Simulation summary

| formula | space group | case | functional | remark | E_form [eV] |
|---|---|---|---|---|---|
| WMoSeSTe₂ | P3m1, #156 | neutral S vacancy defect (next to 3 Mo), 36-atom cell, from the pure elements | DFT (PBE) | doubtful: it includes the strain energy of another functional's geometry | 3.08 |